First-principles data

Formula, Space group, Case, Theory, Remark, Result
Ir(MeCp)(cod) adsorbed on Ir(211) precovered with 7.7 NH per nm², -, "1.82 nm² cell, cod: 1,5-cyclooctadiene", RPBE//rev-vdW-DF2, the same calculation in rev-vdW-DF2 missed its lab check on clean surfaces, adsorption energy (negative if bound) 0.48 eV
first transition state in the aqueous cleavage of the Si-O bond of Si(OSiH3)3-OSiH3 (a cluster model of SiO2) by two HF, -, "3 further explicit waters, etchant at 1 mol/L, its parts already together, associative path; at this point: Si-F forms and H transfer", B3LYP-D4/C-PCM, -, Si-O distance (bond to the leaving group) 1.705 Å; magnitude of the imaginary frequency 164 cm-1; Si-F distance (forming bond) 2.119 Å; angle between the forming bond and the bond to the leaving group 180 degrees
Si–Si bond-breaking reaction between water and SiF₃-Si(SiH₃)₂GeH₃ (a cluster representing SiGe) under aqueous conditions, -, "3 further explicit waters, in pure water, associative path", PBE0-D3(BJ)/SMD//B3LYP-D4, this method missed its lab check, "Gibbs energy barrier at 25 °C (largest rise from the reactants or any minimum reached first) 71.8 kJ/mol; log10 of the Eyring rate per bond in s⁻¹ (25 °C, in pure water) 0.2"
InAs, No. 216, "in uniaxial strain normal to (110), lateral lattice held", r2SCAN meta-GGA, -, distance between the In-As neighbours that the load stretches most (at 15% tensile strain) 2.874 Å; distance between the In-As neighbours that the load stretches most (at 18% tensile strain) 2.927 Å; distance between the In-As neighbours that the load stretches most (at 21% tensile strain) 2.983 Å; distance between the In-As neighbours that the load stretches most (at 24% tensile strain) 3.047 Å; distance between the In-As neighbours that the load stretches most (at 27% tensile strain) 3.110 Å; distance between the In-As neighbours that the load stretches most (at 30% tensile strain) 3.173 Å
"bare cubic TaN(100), distorted", -, "I atom (bonded to Si, and to Ta of the surface; one of 2 alike) of intact adsorbed SiH2I2, coverage 0.65 per nm²", RPBE ΔSCF on r2SCAN+rVV10 geometries, "its lab check passed, but had no case like this; the thin slab distorts; the surface is metastable, as it has a lower form; the slab is probably too thin, so it may be 0.4 eV off; at best metastable, as a reacted form is lower", "core-level I 3d5/2 binding energy (from the Fermi level, calibrated to one measured line) 620.41 eV"
Si on Ga's site with added H near the interface of Al2O3 on Al0.25Ga0.75N(0001), -, "3.4 Å into the Al0.25Ga0.75N from interface 1, the Ga face, (0001), of Al0.25Ga0.75N against Al2O3", r2SCAN meta-GGA, one site in one model; a metastable level in HSE06; the passivant doesn't stay bonded at the defect; the same calculation in HSE06 missed its lab check, transition level above valence band of Al0.25Ga0.75N (+2/+1) 2.34 eV; transition level above valence band of Al0.25Ga0.75N (+1/0) 1.72 eV
(2×2) adatom and rest-atom reconstruction of bare Si(111), -, "surface Si atom (bonded to 3 Si, and to Al of the adsorbate; 1.1 Å below the adsorbate-free surface's top heavy atom; one of 2 alike) beside reacted AlMe2Cl (split into CH3AlCl (on Si) and CH3 (on Si)), coverage 0.65 per nm²", r2SCAN ΔSCF on r2SCAN+rVV10 geometries, "its lab check passed, but had no case like this; the real surface's full reconstruction is left out; other products may be lower", "core-level Si 2p3/2 binding energy (from the vacuum level of the adsorbate-free surface, calibrated to one measured line) 103.79 eV; core-level Si 2p3/2 binding-energy shift (relative to the substrate's own line) -0.29 eV; initial-state part of the Si 2p3/2 shift (relative to the substrate's own line) -0.30 eV; final-state (screening) part of the Si 2p3/2 shift (relative to the substrate's own line) 0.01 eV"
solid La(thd)3(C7H10N2) (C7H10N2 has SMILES CN(C)c1ccncc1), -, "molecular crystal, space group P21, 2 formula units per primitive cell, hypothetical packing copied from the Sm analogue", rev-vdW-DF2, -, density 1.290 g/cm³; lattice constant along the unique axis 18.750 Å
gaseous GaCl2I, -, name: dichloroiodogallium, binary-encounter-Bethe (BEB) theory on G0W0 levels//ωB97X-D3(BJ), this method missed its lab check, peak total electron-impact ionization cross section 14.3 Å²
RhSi, No. 62, "Co diffusing by the vacancy mechanism, on Si's site, paired with a vacancy of Si, axes b < a < c", RPBE on r2SCAN geometries, not checked against measurements, solute-vacancy binding energy (positive if they attract) 0.16 eV
4H-SiC, P63mc, "Cl on C's site next to a vacancy of C, 4H polytype, charge +2, C1 symmetry, atom: the defect's Cl, with 4 Si as neighbours", HSE06 at r2SCAN's lattice, -, "single-atom (Einstein) wavenumber (stiffest axis, with all other atoms held) 305 cm-1"
α-cristobalite SiO2(101) with 4.9 single silanols per nm², -, "reaction La-O-H* + ZnEt2 → La-O-ZnEt* + C2H6 (next cycle's ligand exchange; following O-H* + LaCp3 → O-La(C5H5)2* + CpH and then O-La(C5H5)2* + H2O → O-La(C5H5)(OH)* + CpH and then O-La(C5H5)(OH)* + H2O → O-La(OH)2* + CpH; the grafted La is bonded to two O and two OH of the surface), 1.63 nm² cell", HSE06-D3(BJ)//r2SCAN+rVV10, the starting surface has a lower form, "computed gap of the thin slab with its surface states (before the step) 6.73 eV; highest occupied level of the slab (before the step, relative to vacuum) -7.96 eV; lowest unoccupied level of the slab (before the step, relative to vacuum) -1.23 eV; computed gap of the thin slab with its surface states (at the transition state) 4.96 eV; computed gap of the thin slab with its surface states (after the step, with any gaseous product gone) 5.17 eV; highest occupied level of the slab (after the step, with any gaseous product gone, relative to vacuum) -6.35 eV"
amorphous Hf₄₁Si₁₁N₄₈ with one Hf atom replaced by Pt, -, mean over sites, r2SCAN meta-GGA, not checked against measurements; a learned potential made the glass; some hops don't start from their lowest state; some hops end in hardly any well; sites were chosen for an easy hop of the host's atom, barrier to hop into a neighbouring Hf vacancy 1.39 eV
tungsten substituting for nickel at the coincidence interface of NiAl(110) with body-centered cubic tantalum (110), -, "one solute atom per 0.70 nm², matched at 2:3 surface cells, rotated by 0°, Ta strained by 0.1% and 0.1%", r2SCAN meta-GGA, "not checked against measurements; an idealized interface, with no sites tried inside the Ta; the conductor would break within itself first", free-surface segregation energy from a substitutional site in bulk NiAl (negative if bound) (solute on the Ta fracture surface) 0.40 eV
bixbyite In2O3, Ia-3, "Se on O's site, net spin 0 μB at charge +4 and 1 μB at charge +3", HISS, "it has rearranged away from the named sites; one charge is never the lowest (negative U); the host also self-traps holes; from an extrapolated curve; such barriers missed their lab check, and real ones can be far lower", Marcus capture barrier (hole capture at charge +3) 0.02 eV
clean Mo(100) surface after addition of 5.1 Cl/nm², -, "recoil ejection of Cl from the surface, kick along the outward normal to the Cl atom, which has 2 Cl-Mo bonds to the surface and is outermost, 0.79 nm² cell at 0 K", r2SCAN molecular dynamics, this method missed its lab check on differences between elements' cohesive energies; the fragment may still share charge with the slab where its flight was stopped, threshold recoil energy 4.76 eV; ratio of the threshold recoil energy to the frozen-atom removal energy 1.03